Computed values

- W2Co8NiGa (P3m1): PBEsol formation energy 0.0 eV/atom
- trigonal Pb<sub>3</sub>Hg<sub>2</sub>Zn<sub>3</sub>S<sub>8</sub> (No. 156): r2SCAN formation energy -0.5 eV/atom
- tetragonal In<sub>4</sub>GaN<sub>5</sub> (No. 82): r2SCAN (remark: doubtful: two programs disagree under PBEsol) formation energy -0.2 eV/atom
- orthorhombic La<sub>3</sub>Rh<sub>4</sub>Si<sub>4</sub> (No. 71): PBEsol formation energy -1.0 eV/atom
- Mg2In2Se3Te2 (P-3m1): BEEF-vdW formation energy -0.7 eV/atom
- rhombohedral VFe<sub>5</sub>Al<sub>2</sub> (No. 166): HSE06 (remark: doubtful: it includes the strain energy of another functional's geometry) formation energy 0.2 eV/atom
- orthorhombic Mg<sub>2</sub>ZnS<sub>2</sub>Se (No. 36): MS0 (remark: doubtful: it includes the strain energy of another functional's geometry) formation energy -1.3 eV/atom
- trigonal NaTlZn<sub>2</sub>P<sub>2</sub> (No. 164): LDA (remark: doubtful: it includes the strain energy of another functional's geometry) formation energy -0.2 eV/atom